Computed values

We ran RPBE//rev-vdW-DF2 on CF2C(O)CC(CF3)O* → CF3C(O)CC(CF)O* + F* on Rh(100) (remark: not checked against measurements) and found that its reaction energy with each species adsorbed separately is -0.77 eV.

We ran HSE06-D3(BJ)//r2SCAN+rVV10 on the etch step *OH + *OH → *O + H2O(g) (H2O forming from OH and a neighbouring OH; once the site has reacted with 2 HBr) on bare bixbyite In2O3(111) (1.78 nm² cell) (remark: not checked against measurements; the initial surface may have a lower form) and found that its energy change on reaction to the separated products is 2.65 eV.